Crystal  System  Functional  Remark  B_VRH [GPa]  Hill shear modulus, G_H [GPa]
tetragonal (P42/nmc) Hf0.5Zr0.5O2 with Sc on 3.12% of the cation sites and Ta on 3.12% of the cation sites  stress-free, one quasi-random Hf15Zr15ScTaO64 cell  r2SCAN+rVV10  not checked against measurements  198  67
La-doped polar orthorhombic Hf0.5Zr0.5O2 (Pca2₁) with La on 18.8% of cation sites and charge-compensating vacancies on 4.69% of O sites  stress-free, Hf13Zr13La6O61 SQS supercell, one configuration  r2SCAN+rVV10  not checked against measurements; the polar phase is strongly distorted  193  79
HfO2 (polar orthorhombic, No. 29) doped with V on 3.12% of cation sites and N on 1.56% of anion sites  stress-free, Hf31VO63N SQS supercell, one configuration  DFT-HSE06  not checked against measurements  204  112
tetragonal (P42/nmc) phase of Hf0.5Zr0.5O2 with cation-site Al on 3.12% of cation sites and anion-site F on 1.56% of anion sites  stress-free, Zr16Hf15AlO63F SQS supercell, one configuration  r2SCAN+rVV10  not checked against measurements  189  55
polar orthorhombic (Pca21) Hf0.5Zr0.5O2 with Lu on 3.12% of the cation sites and Ta on 3.12% of the cation sites  stress-free, one quasi-random Hf15Zr15LuTaO64 cell  DFT-PBEsol  not checked against measurements  212  108
HfO2:Al (tetragonal P42/nmc, 6.25 cat.% Al, compensating V_O at 1.56% of O sites, dopants sequentially filling adjacent cation planes ⊥ polar-phase c axis)  supercell of Hf30Al2O63, σ_ij = 0 for all components  r2SCAN+rVV10  not checked against measurements; the tetragonal cell is distorted, and is tetragonal only on average  223  81
orthorhombic Pca2_1 ZrO2 with Al and Gd on 3.12% and 3.12% of the cation sites and compensating V_O on 1.56% of the O sites  stress-free, Zr30AlGdO63 SQS supercell, one configuration  DFT (LDA)  not checked against measurements  212  98
Pca2₁ HfO2 with La on 6.25% and Mo on 3.12% of the cation sites  stress-free, Hf29La2MoO64 SQS supercell, one configuration  DFT-r2SCAN  not checked against measurements  183  101